ordered Sc0.5In0.5N [R-3m] / DFT-PBE / hole eff. mass (directional harmonic avg.) 0.427 m_0 / shear modulus (VRH average) 100.6 GPa / polycrystalline Young's modulus (Hill) 253.1 GPa / C11 351.5 GPa / C12 99.20 GPa